DFT results

AlGeO5Y (space group Pbam) by r2SCAN -> calculated largest eigenvalue gap in the neighborhood of the Fermi level 4.830 eV, calculated energy separation between the highest filled and lowest empty states 4.830 eV
Co2Sn3 (space group P6_3/mmc), (0001) facet, 18.9 Å film by HISS (remark: doubtful: it includes the strain energy of another functional's geometry) -> E_surf 1.0 J m⁻²
AlCuTe4Zn2 (space group I-42m), Pb replacing Al, 1 in 5 by HSE06 -> a-axis length 6.141 Å, lattice parameter c 12.27 Å, average distance from the impurity site to the 4 nearest atoms 2.966 Å, relative change in mean atomic volume 2.079 %
GeNi2SiTa2 (space group Pmc2_1) by HSE06 -> density of states N(E) averaged over approximately EF ± 0.4 eV 0.383 states/eV per atom
CoAg3Cu4 (space group R3m) by PBEsol -> density of states N(E) averaged over approximately EF ± 0.4 eV 0.503 states/eV per atom, spin polarization near EF -40.44 %, largest single-site spin moment (m_max) 1.647 μB
Cd2S3SeZn2 (space group R3m), (11-20) facet, 4.0 Å film by HISS (remark: doubtful: it includes the strain energy of another functional's geometry) -> E_surf 0.3 J m⁻²
S6Sn3Te2Ti (space group P3m1), Cl replacing S (site 3 of 6), 1 in 24 by rVV10 (remark: doubtful) -> density of states N(E) averaged over approximately EF ± 0.4 eV 0.399 states/eV per atom
GaAl2PAs2 (space group Immm), (100) surface, 7.2 Å film by LDA -> density of states N(E) averaged over approximately EF ± 0.2 eV 0.308 states/eV per atom